* sodium nickel oxide (Na₄NiO₃) [Cc, No. 9]: PBE+U net moment 0.25 μB/atom
* Y₂OSe₂ [Pnma, No. 62]: PBEsol density 5.482 g/cm³, mean distance to the nearest neighbour 2.454 Å, lattice constant a 15.91 Å, lattice constant b 3.870 Å, lattice constant c 6.924 Å, mean distance from the Y site to its first shell of neighbours 2.251 Å
* ordered Ge₀.₅Sn₀.₅O [P4/nmm, No. 129], at 4 GPa: rev-vdW-DF2 volume 14.7 Å³/atom
* KMnAs₃O₉ [P-6c2, No. 188]: PBE+U volume 16.6 Å³/atom
* KBiO2 [R-3m], at 7.5 GPa: PBE calculated smallest direct gap 1.749 eV
* lanthanum iron aluminum oxide (La₂FeAlO₆) [P4/mmm, No. 123], at 20 GPa: PBEsol density of states within about 0.2 eV of the Fermi level 0.245 states/eV per atom, spin polarisation near the Fermi level -61.90 %
* Li4Co3NiO8 [R-3m]: PBEsol energy of formation -1.53 eV/atom
* Co₃Pt₃Al₂ intermetallic [Fmmm, No. 69]: r²SCAN (remark: doubtful: it includes the strain energy of another functional's geometry) energy of formation -0.49 eV/atom
* Mg₆Zn₂PN [P4/mmm, No. 123]: PBE bulk modulus 51 GPa
* B-Ta₂O₅, at 6 GPa: HSE06@PBE calculated band gap 5.14 eV; vs experiment: Ta2O5 (phase not stated) at ambient pressure: band gap 4.0 eV
* WZn₃ intermetallic [Pm-3m, No. 221]: PBEsol volume 13.8 Å³/atom
* TlBiSe2 [R-3m], +2% biaxial strain in the (0001) plane: revPBE energy relative to the unstrained cell 4.546 meV/atom, mean in-plane stress, positive in tension 1.132 GPa